{"compound": "Sc2SbTe", "space_group": "R3m", "system": "(11-20) surface, 8.1 Å film", "method": "MS0", "work function [eV]": 3.75}
{"compound": "AsBaGaRh2", "space_group": "I4mm", "system": "(100) surface plane, 8.4-Å-thick slab", "method": "r2SCAN+SOC", "work function [eV]": 3.80}
{"compound": "FeRh2Al8", "system": "(001) film, about 11 Å thick (on the ordered crystal's own axes)", "method": "SCAN+rVV10", "remark": "not the ground state; doubtful", "work function [eV]": 4.72}
{"compound": "UNi2As2", "space_group": "P4/nmm", "system": "(100) surface, 6.2 Å film", "method": "PBEsol", "work function [eV]": 4.19}
{"compound": "Ag2AlSc2", "space_group": "Cmmm", "system": "(100) surface plane, 8.8-Å-thick slab", "method": "r2SCAN", "work function [eV]": 3.91}
{"compound": "Ca2Pt2In", "space_group": "C2/c", "system": "(100) surface, 4.8 Å film", "method": "BEEF-vdW", "work function [eV]": 3.30}
{"compound": "Sc3Zn4Si2", "space_group": "P-62m", "system": "(10-10) surface, 5.6 Å film", "method": "HSE06", "remark": "doubtful", "work function [eV]": 3.48}
{"compound": "Ag2Al2Cu", "space_group": "Imm2", "system": "(010) surface plane, 3.8-Å-thick slab", "method": "HSE06", "work function [eV]": 4.05}
{"compound": "SnPtO4", "space_group": "Cmmm", "system": "(010) surface, 13.2 Å film", "method": "r2SCAN+D3(BJ)-ATM", "remark": "doubtful", "work function [eV]": 6.29}
{"compound": "CMo2Ta", "space_group": "P63/mmc", "system": "(11-20) surface plane, 6.0-Å-thick slab", "method": "HSE03", "remark": "doubtful: the cells may differ in a second way, such as a distortion that only some of them made, so their differences needn't come from the stated change", "work function [eV]": 3.68}
{"compound": "SrRhZnIn", "space_group": "R3m", "system": "(11-20) surface, 4.4 Å film", "method": "r2SCAN", "work function [eV]": 3.13}
{"compound": "In5AsSb4", "space_group": "R-3m", "system": "(11-20) surface, 8.4 Å film", "method": "HSE06", "work function [eV]": 4.68}
{"compound": "AuInSc", "space_group": "P-6m2", "system": "(11-20) surface plane, 9.3-Å-thick slab", "method": "r2SCAN", "work function [eV]": 4.42}
{"compound": "NiSiTh", "space_group": "I41md", "system": "(100) surface plane, 8.1-Å-thick slab", "method": "MS-PBEl", "work function [eV]": 3.57}
{"compound": "AgBaSi", "system": "(11-20) slab, around 11 Å in thickness, indices relative to the ordered structure's axes, outermost Ag exchanged for Zn", "method": "r2SCAN", "work function [eV]": 3.07}
{"compound": "Al2Cu4Ni", "space_group": "Cm", "system": "(010) surface plane, 3.6-Å-thick slab", "method": "HSE06", "work function [eV]": 4.36}